First-principles data

Within PBE, NiPdHf in Pnma (at 10 GPa) is found to have a density of states within about 0.4 eV of the Fermi level of 0.677 states/eV per atom.

Within PBE, NbTaHf2C4 in Imm2 is found to have a density of states within about 0.4 eV of the Fermi level of 0.277 states/eV per atom.

Within PBE, AuNiSn2 in P3m1 is found to have a density of states within about 0.4 eV of the Fermi level of 0.442 states/eV per atom.

Ni4CaO8 in R-3m (-2.4% biaxial strain in the (0001) plane) was studied in PBE (remark: doubtful), where its density of states within about 0.4 eV of the Fermi level equals 0.515 states/eV per atom and its spin polarisation near the Fermi level equals 45.03 %.